* triclinic niobium trisulphide: vdW-DF3-opt2 net magnetic moment μ 0.00 μB per atom
* tetragonal KCuZnTe2 (potassium copper zinc telluride) (I-4m2): HSE06 hybrid DFT net magnetic moment μ 0.00 μB per atom
* Cu8Mg4Ge4Te15Se (Cm): HSEsol net magnetic moment μ 0.00 μB per atom
* orthorhombic TaSbO4 (Pnna): r2SCAN meta-GGA net magnetic moment μ 0.00 μB per atom